Compound & Symmetry & Case & Theory & Remark & Result \\
\hline
TiN & Fm-3m & ordered alloy with Cu on 1 of 8 Ti sites, neutral Ti7CuN8 cell of symmetry R3m & r2SCAN meta-GGA & good to about 1 Å³ & volume change per Cu atom relative to the pure host 1.0 Å³ \\
amorphous HfO$_{2}$/amorphous SiO$_{2}$ heterostructure & - & Hf atom (bonded to 6 O at 1.94 to 2.23 Å; 4.2 Å from the defect's centre; 1.1 Å into the amorphous HfO2 from the interface) at interstitial O (charge -2; 1.4 Å into the amorphous SiO2 from the interface) in a stack & r²SCAN ΔSCF on HSE06 geometries & atoms' shifts narrowly missed their lab check; one small model of the interface; includes a wider rearrangement of the stack; a lower structure may be missing; the frozen core made Hf's shifts 21% too large in test molecules & Hf 4f core-electron binding energy shift (ΔCEBE), zeroed at the interior average of the amorphous HfO$_{2}$ film without the defect -0.57 eV \\
wurtzite-type Al$_{0.67}$Sc$_{0.33}$N(0001) capacitor with Ti-terminated TiN(111) electrodes at zero bias & - & 8 cation planes thick, ordered alloy with zigzag chains of the rarer cation, rock-salt TiN strained to fit the film, single domain, with 1/3 O added for each outermost cation at its top interface, at the top electrode & TASK on r²SCAN+rVV10 geometries & the same calculation in r2SCAN+rVV10 missed its lab check; the electrode is strained by up to 5.6%; an interface reacted; sensitive to spin; carriers spilled into the film in r2SCAN+rVV10, so barriers and fields reflect a pinned band edge, not the interface; includes any change in the interface's bonding & change in the interfacial barrier E$_{C}$ − E$_{F}$ on ferroelectric switching (P away from minus toward the electrode) -2.01 eV \\
cleavage of AlHCl* into AlH* and Cl* on the Al/Cu-terminated (101) surface of θ-phase CuAl$_{2}$ & - & - & RPBE//rev-vdW-DF2 & - & forward activation barrier from the adsorbed reactant 0.46 eV \\
β-gallium(III) oxide & No. 12 & B substituting for Ga (B$_{\mathrm{Ga}}$), 4i lattice site, nearest-neighbour shell of 4 O atoms, mean separation 1.85 Å & r2SCAN meta-GGA & - & distance of the B atom from the lattice site, charge +1 0.66 Å \\
zirconium disilicide (ZrSi$_{2}$) & No. 63 & Pt substituting for Zr (Pt$_{\mathrm{Zr}}$), chemical potentials bounded by the elemental phases or spontaneous vacancy formation, competing compounds not considered & optB86b-vdW on r²SCAN geometries & not checked against measurements & solution energy of Pt under Zr-rich conditions, relative to bulk Pt 2.52 eV; solution energy of Pt under Si-rich conditions, relative to bulk Pt 0.51 eV \\
a Ga vacancy near the interface of Al2O3 on As-terminated In0.5Ga0.5As(001) & - & 8.3 Å into the In0.5Ga0.5As from interface 1, the upper As-terminated (001) face of In0.5Ga0.5As against Al2O3, at a site bonded to 4 As, Fermi level at the VBM of In0.5Ga0.5As, against α-Ga & r2SCAN meta-GGA & one site in one model; the defect moves or rebonds away from this site; not checked against measurements & formation energy of the 0 charge state 3.33 eV \\
3C-silicon carbide & No. 216 & Au substituting for Si (Au$_{\mathrm{Si}}$), spin magnetic moments of 3 and 2 μB in charge states 0 and -1, respectively & DD-r²SCAN + one-dimensional multiphonon theory with HSE06 coupling & the spin is unsure; from an extrapolated curve; such values missed their lab check badly, and real capture can be far faster & electron capture cross-section σ$_{n}$ at 300 K via direct multiphonon emission, defect charge q = 0 before capture 6e-17 cm² \\